DFT results

r²SCAN+rVV10 run on GaAl3P4 (space group P21/c), (100) surface, against: water finished: semilocal ionisation energy = 5.74 eV, semilocal electron affinity = 3.60 eV
r2SCAN meta-GGA run on Zr6N5 (space group C2/m) finished: volume = 13.2 Å³/atom
r2SCAN meta-GGA run on PbSbF7 (space group P-1) finished: net moment = 0.00 μB/atom
r2SCAN meta-GGA run on PbTa2B2 (space group Pmmn) finished: net moment = 0.00 μB/atom
r²SCAN+rVV10 run on Ta7Se2S (space group C2/m) finished: volume = 17.9 Å³/atom
DFT (PBEsol) run on Fe3Ti2Sb (space group P-3m1) finished: energy of formation = -0.36 eV/atom
r2SCAN meta-GGA run on Zr2CoGa8 (space group P4/mmm) finished: shear modulus = 51 GPa, Young's modulus = 133 GPa
r²SCAN+rVV10 run on Mg3SeS2 (space group Immm) finished: bulk modulus = 76 GPa